Calculated properties

Q: What does DFT-PBE give for a neutral Si monovacancy (site 4 of 4) in Ti₈Si₅Ge₃ [P2/m, No. 10] (periodic cell with 32 atoms)?
A: The electronic DOS in a window of about ±0.4 eV centered on the Fermi energy is 0.652 states/eV per atom.

Q: What does WC give for the (100) surface of ZrCuSiAs [P4/nmm] (3.6 Å film)?
A: The work function φ is 4.68 eV.

Q: What does PW91 give for Sc substituting for Ti (site 2 of 3) in Ti4Pt4Ge3Si [Amm2] (1 in 8) (remark: doubtful)?
A: The total spin magnetic moment of the cell is 0.276 Bohr magnetons and the highest spin moment of any atom is 0.038 Bohr magnetons.

Q: What does DFT-PBEsol give for a (1 0 0) slab of NiPdGe₂ [Pmn2₁, No. 31] (7.0 Å thick layer)?
A: The electronic DOS in a window of about ±0.2 eV centered on the Fermi energy is 0.465 states/eV per atom.

Q: What does DFT-PBEsol give for Fe₄SrBaP₃Br₃ [Amm2, No. 38]?
A: The volume per atom is 21.3 Å³/atom.

Q: What does DFT-PBE give for a (1 0 0) slab of In₄K [I4/mmm, No. 139] (9.9 Å thick layer)?
A: The electronic DOS in a window of about ±0.2 eV centered on the Fermi energy is 0.549 states/eV per atom.

Task: estimate the MACE-MPA-0+D3(BJ) (machine-learned potential) result for NbTaSc₂O₈ [Cm, No. 8].
Answer: arithmetic mean of the Voigt and Reuss shear moduli 52.44 GPa, Young's modulus (Voigt–Reuss–Hill average) 141.4 GPa, highest Γ-point phonon frequency of the simulation cell 840.2 cm^-1, Poisson's ratio (Voigt–Reuss–Hill average) 0.349, longitudinal acoustic velocity (polycrystalline average) 6.795 km s⁻¹ and transverse wave speed cT in a polycrystalline solid 3.275 km s⁻¹

Task: estimate the PET-OMAD-S (machine-learned potential) result for a (112̄0) slab of AlGa₂PSb₂ [P3m1, No. 156] (6.3 Å thick layer).
Answer: surface energy 0.57 J m⁻²

Task: estimate the DFT-PBE result for a (1 0 0) slab of TiZrSi₂ [Pmn2₁, No. 31] (5.6 Å thick layer).
Answer: electronic DOS in a window of about ±0.2 eV centered on the Fermi energy 0.543 states/eV per atom

Task: estimate the DFT-PBE result for the neutral C interstitial in C14 zirconium dialuminide [P6₃/mmc, No. 194] (periodic cell with 36 atoms).
Answer: electronic DOS in a window of about ±0.4 eV centered on the Fermi energy 0.386 states/eV per atom

Q: What does DFT-PBE give for the (11-20) surface of CuPt-ordered InGaAs2 [R3m] (8.3 Å film) (remark: doubtful: it includes the strain energy of another functional's geometry)?
A: The surface energy is 0.43 J m⁻².

Task: estimate the MACE-MPA-0 (machine-learned potential) result for Pb₂SeSO₆ [Pm, No. 6].
Answer: enthalpy of formation -1.33 eV per atom

Q: What does PET-OMAD-S (machine-learned potential) give for a (112̄0) slab of WZrCu₂O₆ [R3̄, No. 148] (10.4 Å thick layer)?
A: The surface energy is 0.87 J m⁻².

Q: What does DFT-r2SCAN give for Ti5CN4 [Immm]?
A: The electronic DOS in a window of about ±0.2 eV centered on the Fermi energy is 0.372 states/eV per atom.

Task: estimate the DFT-PBEsol result for a (0 0 1) slab of rutile vanadium(IV) oxide (7.0 Å thick layer).
Answer: electronic DOS in a window of about ±0.2 eV centered on the Fermi energy 0.473 states/eV per atom, spin polarization near the Fermi level 80.97 % and highest spin moment of any atom 0.679 Bohr magnetons

Task: estimate the SevenNet-0+D3(BJ) (machine-learned potential) result for neutral antisite Li on the Ta sublattice in ferroelectric lithium metatantalate [R3c, No. 161] (40-atom supercell, referenced to the pure elements).
Answer: energy of formation 12.23 eV